Calculated properties

Compound	Case	Method	Remark	CQ(⁹¹Zr) [MHz]
baddeleyite (zirconia)	defect pair of a niobium dopant on a zirconium site and a carbon dopant on an oxygen site, charge -2, spin 1/2, on the O site with 4 Zr at a mean 2.21 Å, about C1 symmetry, nucleus: Zr with 6 O at 2.08 to 2.30 Å and 1 C at 2.15 Å, 3.3 Å from the atom with the most spin	r²SCAN on HSE06 geometries	not checked against measurements; the sign means little, as η is near 1	-20.1